{"compound": "slab model of the tetragonal ZrO2 (101) surface (P42/nmc, free-standing, 6 cation layers)", "system": "indexed on a 3.6 × 3.6 × 5.2 Å cell, with 2 H2O taken up on each face per 45 Å² cell", "method": "r²SCAN on r²SCAN+rVV10 geometries", "remark": "not checked against measurements", "E_form from bulk monoclinic P21/c and free molecular H2O at 0 K [meV per cation]": 145.3, "E_rel of the parent crystal (reference: bulk monoclinic P21/c) [meV per cation]": 79.8}